DFT results

1. gas-phase reaction Sr(OiPr)2 → Sr(OH)(OiPr) + propene: ωB97M(2)//PBE0-D3(BJ) (remark: not checked against measurements) activation enthalpy at 298 K (one step) 258.1 kJ/mol
2. gas-phase reaction RhF3 + NH3 → RhF2(NH2) + HF: ωB97M(2)//ωB97M-V (remark: not checked against measurements; the saddle lies below the separated products; the reactants first form a complex; the barrier from the reactants' complex may be much higher) activation enthalpy at 298 K (one step, from separated reactants) -59.3 kJ/mol
3. gas-phase reaction cyclo[CH2CH2CH2CH2CH2] → cyclo[CH2CH2CH2CHCH] + H2: CCSD(T)//PBE0-D3(BJ) (remark: the same calculation in ωB97M-V missed its lab check on main-group barriers) activation enthalpy at 298 K (one step) 481.0 kJ/mol
4. exchange reaction SnCl$_{4}$(g) + SiH$_{2}$Cl$_{2}$(g) → SnHCl$_{3}$(g) + SiHCl$_{3}$(g): PW6B95-D3(BJ)//ωB97X-D3(BJ) (remark: not checked against measurements) activation enthalpy at 298 K (from separated reactants, singlet path) 119.8 kJ/mol
5. gas-phase reaction Al(CH3CH(CH3)O)(CH3)2 → Al(CH3)3 + CH3CHO: optB88-vdW//PBE0-D3(BJ) (remark: the same calculation in ωB97M-V missed its lab check on main-group barriers; the saddle lies below the separated products) activation enthalpy at 298 K (one step) 141.7 kJ/mol
6. gas-phase reaction SiH3(vinyl) → SiH2 + C2H4: r²SCAN-D4//PBE0-D3(BJ) (remark: not checked against measurements) activation enthalpy at 298 K (one step) 253.1 kJ/mol
7. gas-phase reaction Pt(CH3)3Cp → Pt(CH3)Cp + C2H6: RPBE//PBE0-D3(BJ) (remark: the same calculation in ωB97M-V missed its lab check on main-group barriers) activation enthalpy at 298 K (one step) 175.9 kJ/mol
8. the gas-phase insertion SiCl4 + SiCl2 → Si2Cl6: r²SCAN-D4//ωB97X-D3(BJ) (remark: the same calculation in ωB97M-V missed its lab check on activation energies) activation enthalpy at 298 K (from separated reactants, singlet path) 34.8 kJ/mol
9. silylation channel of the gas-phase SiH$_{2}$Cl$_{2}$ + Si$_{2}$H$_{6}$ reaction leading to SiH$_{3}$SiH$_{2}$Cl + SiH$_{3}$Cl: PW6B95-D3(BJ)//ωB97X-D3(BJ) (remark: not checked against measurements) activation enthalpy at 298 K (from separated reactants, singlet path) 207.0 kJ/mol
10. gas-phase reaction C6H5NH2 + SiF(OSiH3)3 → HF + Si(OSiH3)3(NHC6H5), second reactant: a molecular model of a fluoride; surface modeled: silica: PW6B95-D3(BJ)//ωB97X-D3(BJ) (remark: not checked against measurements) activation enthalpy at 298 K (from separated reactants, singlet path) 90.2 kJ/mol
11. the gas-phase reaction TaEt5 + H2S → TaEt4(SH) + C2H6: ωB97M(2)//PBE0-D3(BJ) (remark: not checked against measurements; the barrier from the reactants' complex may be much higher) activation enthalpy at 298 K (one step, from separated reactants) 21.9 kJ/mol
12. gas-phase reaction ZnCl(NEtMe) → ZnCl(NHMe) + C2H4: r²SCAN-D4//PBE0-D3(BJ) (remark: not checked against measurements) activation enthalpy at 298 K (one step) 252.2 kJ/mol
13. gas-phase reaction Al(CH2CHCH2)I2 → AlI + CH2CHCH2I: ωB97M(2)//PBE0-D3(BJ) (remark: the same calculation in ωB97M-V missed its lab check on main-group barriers; the saddle lies below the separated products; a bond opens before this saddle, over an unknown barrier) activation enthalpy at 298 K (one step) 244.1 kJ/mol
14. gas-phase reaction Ru(C2H5)Cp(CO)2 + Si(OH)(CH3)(OSiH3)2 → Ru(OSi(CH3)(OSiH3)2)Cp(CO)2 + C2H6, second reactant: a molecular model of a silanol beside a methyl; surface modeled: a low-k organosilicate: PBE0-D3(BJ)//ωB97X-D3(BJ) (remark: not checked against measurements) activation enthalpy at 298 K (from separated reactants, singlet path) 218.6 kJ/mol
15. gas-phase reaction Zn(C2H5)F → ZnHF + C2H4: r²SCAN-D4//PBE0-D3(BJ) (remark: the same calculation in ωB97M-V missed its lab check on main-group barriers) activation enthalpy at 298 K (one step) 215.9 kJ/mol
16. the gas-phase reaction AlH2(OiPr) → AlH2(OH) + propene: ωB97M-V//PBE0-D3(BJ) (remark: not checked against measurements) activation enthalpy at 298 K (one step) 259.0 kJ/mol, Gibbs energy of activation at 298 K and 1 bar (one step) 256 kJ/mol, Gibbs energy of activation at 500 K and 1 bar (one step) 253 kJ/mol, Gibbs energy of activation at 700 K and 1 bar (one step) 251 kJ/mol
17. gas-phase reaction Hf(OtBu)4 + NH3 → Hf(NH2)(OtBu)3 + tBuOH: r²SCAN-D4//PBE0-D3(BJ) (remark: not checked against measurements; the saddle lies below the separated products; the barrier from the reactants' complex may be much higher) activation enthalpy at 298 K (one step, from separated reactants) 25.1 kJ/mol
18. gas-phase reaction Cd(NMe2)2 → CdH(NMe2) + MeN=CH2: ωB97M(2)//PBE0-D3(BJ) (remark: not checked against measurements) activation enthalpy at 298 K (one step) 175.8 kJ/mol
19. the gas-phase reaction cyclo[C(CH2CH3)(SiI3)CHCHCHCH] → cyclo[C(CHCH3)CHCHCHCH] + SiHI3: ωB97M-V//PBE0-D3(BJ) (remark: this method missed its lab check on main-group barriers) activation enthalpy at 298 K (one step) 297.6 kJ/mol
20. the gas-phase silylation Al(CH3)3 + Si2H6 → Al(SiH3)(CH3)2 + SiH3CH3: PBE0-D3(BJ)//ωB97X-D3(BJ) (remark: not checked against measurements) activation enthalpy at 298 K (from separated reactants, singlet path) 106.2 kJ/mol
21. gas-phase reaction TiH4 + NH3 → TiH3(NH2) + H2: PBE0-D3(BJ) (remark: not checked against measurements; the reactants first form a complex; the barrier from the reactants' complex may be much higher) activation enthalpy at 298 K (one step, from separated reactants) -45.4 kJ/mol, activation entropy at 298 K and 1 bar (one step, from separated reactants) -120 J/(mol K)
22. gas-phase reaction Ge(NMe2)4 + H2O → Ge(NMe2)3(OH) + HNMe2: ωB97M-V//PBE0-D3(BJ) (remark: not checked against measurements; the barrier from the reactants' complex may be much higher) activation enthalpy at 298 K (one step, from separated reactants) 69.3 kJ/mol, Gibbs energy of activation at 298 K and 1 bar (one step, from separated reactants) 115 kJ/mol, Gibbs energy of activation at 500 K and 1 bar (one step, from separated reactants) 145 kJ/mol, Gibbs energy of activation at 700 K and 1 bar (one step, from separated reactants) 174 kJ/mol
23. gas-phase reaction W(NEt2)6 + H2O → W(NEt2)5(OH) + HNEt2: ωB97M(2)//PBE0-D3(BJ) (remark: not checked against measurements; the barrier from the reactants' complex may be much higher) activation enthalpy at 298 K (one step, from separated reactants) 221.3 kJ/mol
24. gas-phase reaction GaH2(NCO) → GaH + HNCO: PBE0-D3(BJ) (remark: not checked against measurements) activation enthalpy at 298 K (one step) 233.3 kJ/mol, activation entropy at 298 K and 1 bar (one step) 8 J/(mol K)
25. gas-phase reaction Ga(NEtMe) → GaH + MeN=CHMe: ωB97M(2)//PBE0-D3(BJ) (remark: not checked against measurements; the saddle lies below the separated products) activation enthalpy at 298 K (one step) 138.5 kJ/mol
26. gas-phase addition Ta((CH3)3CN)(N(CH3)2)3 + H2 → TaH((CH3)3CNH)(N(CH3)2)3: ωB97M-V//ωB97X-D3(BJ) (remark: not checked against measurements) activation enthalpy at 298 K (from separated reactants, singlet path) 115.5 kJ/mol
27. the gas-phase reaction MoCl5 + B(OH)(OSiH3)2 → Mo(OB(OSiH3)2)Cl4 + HCl, second reactant: a molecular model of boron's hydroxyl; surface modeled: silica: ωB97M-V//ωB97X-D3(BJ) (remark: not checked against measurements) activation enthalpy at 298 K (from separated reactants, doublet path) 22.9 kJ/mol
28. gas-phase reaction V(NHMe)4 → VH(NHMe)3 + HN=CH2: ωB97M-V//PBE0-D3(BJ) (remark: not checked against measurements; the saddle lies below the separated products) activation enthalpy at 298 K (one step) 182.1 kJ/mol, Gibbs energy of activation at 298 K and 1 bar (one step) 181 kJ/mol, Gibbs energy of activation at 500 K and 1 bar (one step) 180 kJ/mol, Gibbs energy of activation at 700 K and 1 bar (one step) 180 kJ/mol
29. gas-phase reaction WF6 + Si(OCH3)(OSiH3)3 → W(OSi(OSiH3)3)F5 + CH3F, second reactant: a molecular model of a methoxy group; surface modeled: silica: PBE0-D3(BJ)//ωB97X-D3(BJ) (remark: not checked against measurements) activation enthalpy at 298 K (from separated reactants, singlet path) 227.8 kJ/mol
30. gas-phase reaction SiH3Me + H2O → SiH2Me(OH) + H2: ωB97M-V//PBE0-D3(BJ) (remark: not checked against measurements; the barrier from the reactants' complex may be much higher) activation enthalpy at 298 K (one step, from separated reactants) 148.5 kJ/mol, Gibbs energy of activation at 298 K and 1 bar (one step, from separated reactants) 188 kJ/mol, Gibbs energy of activation at 500 K and 1 bar (one step, from separated reactants) 216 kJ/mol, Gibbs energy of activation at 700 K and 1 bar (one step, from separated reactants) 243 kJ/mol
31. protolytic elimination of CH$_{4}$ from Al(CH$_{3}$)$_{3}$ + HI to form Al(CH$_{3}$)$_{2}$I in the gas phase: ωB97M-V//ωB97X-D3(BJ) (remark: this method missed its lab check on activation energies) activation enthalpy at 298 K (from separated reactants, singlet path) 5.9 kJ/mol
32. the gas-phase reaction SiH3(NSi2H6) + HF → SiH2F(NSi2H6) + H2, NSi2H6: disilylamido: r²SCAN-D4//PBE0-D3(BJ) (remark: not checked against measurements; the barrier from the reactants' complex may be much higher) activation enthalpy at 298 K (one step, from separated reactants) 87.1 kJ/mol